bilayer of WSSe (S-W-Se from the bottom) on WSSe (Se-W-S from the bottom) with its upper layer shifted 1/6 of the cell's long diagonal from AbA AbA stacking, under a vertical pressure of 8 GPa, sites lettered from the bottom, anions in capitals, AbA BcB is at 1/3 / r²SCAN+rVV10 (remark: not checked against measurements) / enthalpy relative to AbA BcB stacking: 190.40 meV per unit cell / vertical separation between the closest atomic planes of neighboring layers: 2.896 Å / electrostatic potential jump from the vacuum below to the vacuum above: -33.7 mV
a bilayer of MoSSe (S-Mo-Se from the bottom) on MoSSe (Se-Mo-S from the bottom) with its upper layer shifted 1/6 of the cell's long diagonal from AbA AbA stacking, under a vertical pressure of 1 GPa, sites lettered from the bottom, anions in capitals, AbA BcB is at 1/3 / r²SCAN+rVV10 (remark: not checked against measurements) / enthalpy relative to AbA BcB stacking: 67.71 meV per unit cell / vertical separation between the closest atomic planes of neighboring layers: 3.296 Å / electrostatic potential jump from the vacuum below to the vacuum above: -14.6 mV